| crystal | space group | case | theory | result |
|---|---|---|---|---|
| NbV₃Pd₈ | #12 | on the lattice of Ta3NbPd8 | LDA (VWN) | density of states N(E) averaged over approximately EF ± 0.4 eV 0.882 states/eV per atom; max. atomic spin moment ms 0.000 μ_B |
| hcp Mg | P63/mmc | - | r²SCAN+D4 | density of states N(E) averaged over approximately EF ± 0.4 eV 0.342 states/eV per atom |
| Y₃Hf₂ZrP₆ | #12 | - | DFT-r2SCAN | density of states N(E) averaged over approximately EF ± 0.4 eV 0.343 states/eV per atom; ω_max(Γ) of the simulation cell 352.7 cm-1; alloy formation enthalpy from the R-3m parent compounds YHfP₂ and YZrP₂ -0.392 meV/atom |
| Sn₄S₃SeTe₄ | #156 | - | DFT (LDA) | density of states N(E) averaged over approximately EF ± 0.4 eV 0.481 states/eV per atom |